formula  space group  case  functional  remark  substitution energy [eV]
orthorhombic Pd3Ni4Ge4  Imm2  Ge-site Sb (9-fold site), 1-in-12 replacement  rev-vdW-DF2  doubtful: it includes the strain energy of another functional's geometry  0.87
orthorhombic W3MoS2Te6  Pmm2  W-site Sb (site 3 of 3), 1-in-6 replacement  LDA  doubtful: it includes the strain energy of another functional's geometry  2.73
cubic HoIn3  Pm-3m  Ho-site Ca, 1-in-8 replacement  GGA-PBEsol  -  0.43
trigonal Nb10Ga6C  P-31m  Ga-site Sn, 1-in-12 replacement  r2SCAN+SOC  doubtful: it includes the strain energy of another functional's geometry  0.64
wurtz-stannite Ag2CdSiS4  -  Cd-site Hg, 1-in-4 replacement  HSE  -  1.09
CaScS2  R-3m  Cd substituting for Ca, 1 in 7  TPSS  doubtful: it includes the strain energy of another functional's geometry  3.68
monoclinic ordered Hg0.25Zn0.75S  Pm  S-site P (site 3 of 4), 1-in-16 replacement  GGA-PBEsol  -  2.31
tetragonal ZrWO4  I41/amd  Zr-site Nb, 1-in-4 replacement  r²SCAN  -  3.35
hexagonal SrCu  P63/mmc  Cu-site Pd (site 2 of 2), 1-in-16 replacement  PET-MAD-S 1.6 (machine-learned potential)  -  -1.14
trigonal ScAuGa  P31m  Au-site Ni (next to 6 Ga and 3 Sc), 1-in-9 replacement  HSE  -  -0.14
Cr3Si-type Nb3Si  -  Nb-site Cu, 1-in-24 replacement  GGA-PBEsol  -  0.59
orthorhombic Ca2Al2O5  Ima2  O-site P (site 3 of 3), 1-in-20 replacement  HSE  -  7.28
tetradymite-type Sb2SeTe2  R-3m  Si substituting for Te, 1 in 14  optB86b-vdW  doubtful: it includes the strain energy of another functional's geometry  1.87
rhombohedral HfPd4Al3  R-3m  Hf-site Ta, 1-in-4 replacement  BEEF-vdW  -  1.42
orthorhombic CaPd2Sb  Pnma  Ca-site La, 1-in-8 replacement  GGA-PBEsol  -  -0.52
tetragonal CdSiAs2  P-4m2  Si-site In, 1-in-8 replacement  r²SCAN  -  -0.68
Rb2K4SbBi  P-6m2  Cs substituting for Rb (next to 3 Bi and 6 K), 1 in 6  GGA-PBEsol  -  0.08
wurtzite CdTe  P63mc  Cd-site Cu, 1-in-18 replacement  PET-OMat-S (machine-learned potential)  -  0.93
monoclinic PtPdSi  Pm  Pt-site Cu (site 1 of 3), 1-in-12 replacement  HSE  -  1.15
stannite Ag2CdSnSe4  -  Se-site Cl, 1-in-20 replacement  HSE  doubtful  0.28
Cu2Sb-type MnAlGe  P4/nmm  Ni substituting for Al, 1 in 8  LDA  doubtful: it includes the strain energy of another functional's geometry  0.36
TiMoGa  I4mm  Al substituting for Ga, 1 in 9  SevenNet-l3i5 (machine-learned potential)  doubtful: it relaxed to a cell whose proportions differ from the given one's by over 8%  -0.03
rhombohedral Ge2Bi2Te5  R3m  Bi-site Sb (site 2 of 2), 1-in-8 replacement  rVV10  -  0.21
tetragonal USbTe  P4/nmm  Te-site Br, 1-in-8 replacement  PET-OMat-S (machine-learned potential)  -  -0.05